Calculated properties

At the r2SCAN+rVV10 level, neutral ruthenium on the cobalt site in CoRuMgSi in F-43m (32-atom cell) shows a N(E) within ~0.4 eV of E_F of 0.588 states/eV per atom.

At the TM level, zirconium monosulfide (ZrS) in P4/nmm shows a N(E) within ~0.4 eV of E_F of 0.600 states/eV per atom.

According to GGA-PBEsol, MnYb2S4 in I4_1/amd (remark: doubtful) has a N(E) within ~0.4 eV of E_F of 0.009 states/eV per atom and a spin polarization P close to the Fermi level of 72.61 %.

According to r²SCAN, a neutral missing iridium atom in IrB3 in P-6m2 (72-atom cell) has a N(E) within ~0.4 eV of E_F of 0.359 states/eV per atom.